{"formula": "anatase TiO2", "sg": "I41/amd", "case": "Al on Ti's site next to F on O's site, charge +1, spin 1/2, about C1 symmetry, nucleus: Ti with 6 O at 1.84 to 2.07 Å, 2.07 Å from the atom with the most spin", "xc": "PBEsol on HSE06 geometries", "remark": "a lower, rearranged state exists", "isotropic HFCC of titanium-47 [MHz]": 2.73, "⁴⁷Ti anisotropic hyperfine coupling b (A∥ = a + 2b) [MHz]": -0.15, "quadrupole coupling constant eQV_zz/h for titanium-47 [MHz]": 16.0, "Voronoi spin population of the atom [electrons]": -0.023}